First-principles data

r²SCAN+rVV10 predicts that Sb3 Se2 Te1 Y6 (C2/m) has a mean Bader basin volume (Y) of 16.7 Å³, a mean Bader basin volume (Sb) of 40.6 Å³, a mean Bader basin volume (Te) of 39.6 Å³ and a mean Bader basin volume (Se) of 34.0 Å³.
r2SCAN gives CoNi5Rh2 (I4/mmm) a site moments (Co) of 2.10 μB and a site moments (Rh) of 0.87 μB.
r2SCAN predicts that Cu1 Sn1 Ti1 (I4/mmm) has a permittivity at 633 nm (ε1) of -0.51 and a permittivity at 633 nm (ε2) of 19.
r2SCAN predicts that Au1 O1 P2 Pr2 (C2/m) has an electrons per atom (filled shells, O 2p) of 4.8 and a band centre from the Fermi level (filled shells, O 2p) of -4.48 eV.
r²SCAN+rVV10 predicts that Al1 Cu2 Mg1 Te4 (I-42m) has an electrons per atom (filled shells, Cu 3d) of 9.8, a band centre from the Fermi level (filled shells, Cu 3d) of -2.10 eV, an electrons per atom (filled shells, Al 3p) of 1.8, an electrons per atom (filled shells, Te 5s) of 1.8, a band centre from the Fermi level (filled shells, Te 5s) of -11.10 eV and an electrons per atom (filled shells, Te 5p) of 4.7.
r2SCAN predicts that Cu5 Fe1 Ga2 (P4/mmm) has a mean Bader charge (Fe) of 0.28 e, a mean Bader charge (Cu) of -0.12 e and a mean Bader charge (Ga) of 0.17 e.
r2SCAN predicts that Sc2Mg3Al3 (Pm) has a mean Bader charge (Sc) of 1.22 e, a mean Bader charge (Mg) of 1.33 e and a mean Bader charge (Al) of -2.14 e.
r2SCAN predicts that Au1 La1 Ni1 Sn2 (P4/nmm) has an interband ε2 (0.5 eV) of 39, an interband ε2 (0.75 eV) of 35, an interband ε2 (1 eV) of 24, an interband ε2 (1.25 eV) of 17, an interband ε2 (1.5 eV) of 17 and an interband ε2 (2 eV) of 16.
r2SCAN gives La2NiRh3 (R-3m) an interband ε2 (0.5 eV) of 59, an interband ε2 (0.75 eV) of 54, an interband ε2 (1 eV) of 41, an interband ε2 (1.25 eV) of 42, an interband ε2 (1.5 eV) of 40 and an interband ε2 (2 eV) of 23.
r2SCAN gives Al1 Au3 Nb12 (Pmmm) a states at Fermi level with spin-orbit coupling of 1.37 per eV per atom.
r2SCAN predicts that Ir1 S5 Y6 (C2/m) has a theoretical band gap of 0.00 eV.
r²SCAN+rVV10 gives Mg1 P1 Y2 (R-3m) a colour CIELAB (L*) of 70, a colour CIELAB (a*) of -5, a colour CIELAB (b*) of -7 and a colour CIELAB (C*) of 9.
r2SCAN gives Bi2 O11 Sr6 (P1) an elastic constant (C44) of 44.8 GPa, an elastic constant (C55) of 40.6 GPa, an elastic constant (C66) of 37.4 GPa, an elastic constant (C14) of -1.2 GPa, an elastic constant (C15) of 0.5 GPa and an elastic constant (C16) of 4.2 GPa.
r2SCAN predicts that Ag3 Ba3 Sn8 (C2/m) has a mean Bader charge (Ba) of 1.23 e, a mean Bader charge (Ag) of -0.37 e and a mean Bader charge (Sn) of -0.32 e.
r2SCAN gives Ag3 Mg5 (I4/mmm) a unscreened plasma energy of free electrons of 7.36 eV, a least unscreened plasma energy over polarisations of 6.83 eV, a lowest plasmon of 8.93 eV, a plasmonic quality −ε1/ε2 at 633 nm of 1.0, a sunlight absorbed by an opaque piece of 21 % and a daylight through a 10 nm film of 19 %.
r2SCAN predicts that Fe2 S2 Tl1 (Cmcm) has a mean Bader basin volume (Tl) of 27.7 Å³, a mean Bader basin volume (Fe) of 11.9 Å³ and a mean Bader basin volume (S) of 23.4 Å³.